Within r²SCAN+rVV10, anti-Ruddlesden-Popper Na4OI2 is found to have a magnetization M of 0.00 μ_B/atom.
Within DFT-PBE, NaCoCl3 (Cc) is found to have a magnetization M of 0.00 μ_B/atom.
caesium thiocyanate (CsSCN) (Pnma) was studied in r²SCAN+rVV10, where its magnetization M equals 0.00 μ_B/atom.
Within DFT-r2SCAN, K2CuScF6 (Fm-3m) is found to have a magnetization M of 0.00 μ_B/atom.
LiMg2Ga (Fm-3m) was studied in DFT-r2SCAN, where its magnetization M equals 0.00 μ_B/atom.
Within DFT-r2SCAN, LiMgIr (Pnma) is found to have a magnetization M of 0.00 μ_B/atom.
Within DFT-PBE, CoFe2S4 (Fd-3m) is found to have a magnetization M of 0.19 μ_B/atom.
LiBa2AuP2 (P-6m2) was studied in r²SCAN+rVV10, where its magnetization M equals 0.00 μ_B/atom.
Within DFT-PBE, simple cubic barium bismuth oxide is found to have a magnetization M of 0.00 μ_B/atom.
Ruddlesden-Popper K3Zn2F7 was studied in DFT-r2SCAN, where its magnetization M equals 0.00 μ_B/atom.
Th2Al3C4 (P3m1) was studied in DFT-PBE, where its magnetization M equals 0.00 μ_B/atom.
Within DFT-r2SCAN, LiPdVO4 (Imma) is found to have a magnetization M of 0.00 μ_B/atom.
Within r²SCAN+rVV10, Rb2CuInI6 (P1) is found to have a magnetization M of 0.00 μ_B/atom.
Within DFT-PBE, V3MoC4 (Pm-3m) is found to have a magnetization M of 0.00 μ_B/atom.
Within DFT-PBE, gadolinium orthovanadate (GdVO4) (I4_1/amd) is found to have a magnetization M of 0.00 μ_B/atom.
ordered Sc0.5Al0.5N (R-3m) was studied in DFT-HSE06, where its magnetization M equals 0.00 μ_B/atom.
Within DFT-r2SCAN, AgBI4 (I-4) is found to have a magnetization M of 0.00 μ_B/atom.
Na2PdH4 (I4/mmm) was studied in r²SCANh, where its magnetization M equals 0.00 μ_B/atom.
TiVMo2O6 (R3) was studied in r²SCAN+U+rVV10, where its magnetization M equals 0.00 μ_B/atom.
MnCrIr2O5F3 (P2_1/c) was studied in r²SCAN+U, where its magnetization M equals 0.00 μ_B/atom.
RbFeSe2 (I-42d) was studied in r²SCAN+rVV10, where its magnetization M equals 0.00 μ_B/atom.
Within r²SCAN+U, Li3Fe2O5 (C2) is found to have a magnetization M of 0.40 μ_B/atom.
Li4Fe3GaO8 (R-3m) was studied in r²SCAN+U, where its magnetization M equals 0.00 μ_B/atom.
NaCaBr3 (R-3) was studied in r²SCAN+rVV10, where its magnetization M equals 0.00 μ_B/atom.